Calculations on v_O in MgO (charge +2, atom: Mg with 5 O at 1.95 to 2.07 Å, 2.3 Å from the defect) with PBEsol ΔSCF on r2SCAN geometries (remark: such values missed their lab check, which had only other elements; the frozen core may make Mg's shifts 10 to 20% too large) yield a change in magnesium 2p binding energy from its perfect-crystal value of 1.00 eV.

Calculations on the Mg_Zn–Zn_Ga pair in InGaZnO₄ in P2/m (Ga and Zn ordered in rows, charge -1, atom: Mg with 5 O at 1.94 to 2.12 Å, part of the defect) with HSE06 ΔSCF on r2SCAN geometries (remark: such values missed their lab check, which had only other elements; the frozen core may make Mg's shifts 10 to 20% too large) yield a Mg 2p core-level shift with respect to Mg_Zn in the 0 charge state of -0.57 eV.

With r2SCAN ΔSCF, we obtain for the C_Si–Mg_Si pair in beta-Si₃N₄ (charge -2, atom: Mg with 4 N at 1.94 to 2.02 Å, part of the defect) (remark: such values missed their lab check, which had only other elements; the frozen core may make Mg's shifts 10 to 20% too large) a Mg 2p core-level shift with respect to Mg_Si in the -2 charge state of 0.58 eV, an initial-state contribution to the Mg 2p core-level shift relative to substitutional Mg on the Si site in charge state -2 of 0.54 eV and a final-state relaxation contribution to the Mg 2p BE shift (reference: Mg on the Si sublattice at charge -2) of 0.04 eV.

Calculations on Mg on Zn's site next to Si on Zn's site in wurtzite ZnO in P63mc (charge +2, atom: Mg with 4 O at 1.94 to 2.06 Å, part of the defect) with PBEsol ΔSCF on r2SCAN geometries (remark: such values missed their lab check, which had only other elements; the frozen core may make Mg's shifts 10 to 20% too large) yield a Mg 2p core-level shift with respect to Mg_Zn in the 0 charge state of 1.12 eV.